Computed values

compound  symmetry  system  functional  remark  E_form [eV]
ordered Ga0.25Al0.75P0.75As0.25  No. 160  neutral P vacancy (next to 1 Al and 3 Ga), relative to the pure elements, supercell of 32 atoms  PET-OMat-S (machine-learned potential)  -  3.22
ordered Ge0.25Si0.75O2  No. 65  neutral Li interstitial, relative to the pure elements, supercell of 24 atoms  DFT (r2SCAN)  doubtful: it includes the strain energy of another functional's geometry  2.81
B2 PtAl  Pm-3m  neutral Pt vacancy, 32-atom cell, Pt-rich  DFT-PBEsol  -  1.31
Co2ZrSi2  No. 139  neutral Co vacancy, relative to the pure elements, supercell of 25 atoms  DFT (LDA)  doubtful: it includes the strain energy of another functional's geometry  1.71